| formula | symmetry | case | method | remark | calculated band gap (at 12.5% tensile strain) [eV] | calculated band gap (at 15% tensile strain) [eV] |
|---|---|---|---|---|---|---|
| BaF2 | Fm-3m | fluorite-type structure, in tension along [110], other stresses relaxed | r²SCAN | on a k-mesh that may miss the band edges | 6.98 | 6.88 |